First-principles data

Formula & Case & Method & Remark & IR band intensity per simulation cell (electric field along the surface normal) [km/mol] \\
\hline
alpha-cristobalite SiO$_{2}$ (101) surface carrying 4.9 × 10¹⁴ single silanols/cm² & band of the bend of CH bonded to two C (the 4th highest in wavenumber of 7 such; 2 modes per cell) at the reacting site after the step O-H* + SiPh(OMe)3 → O-SiPh(OMe)2* + MeOH, cell covering 1.6 square nanometres & rev-vdW-DF2 & not checked against measurements; the product may have lower forms & 0.2 \\